RuTa₂ (P4/mmm) was studied in DFT (PBEsol), where its ρλ along the c-axis equals 21.49 10⁻¹⁶ Ω m² and its total-energy difference E − E_I4/mmm equals 18.50 meV/atom. GeHfS₈Si₂ (Cmm2) was studied in DFT (LDA), where its E_f equals -0.64 eV/atom. Within DFT (r2SCAN), Al₂InPt₉ (P3̄m1) is found to have a softest optical mode frequency at q = 0 (negative if unstable) of 29.35 cm-1. ScAs3Se6 (R3m) was studied in r2SCAN0, where its computed VBM–CBM gap equals 1.78 eV.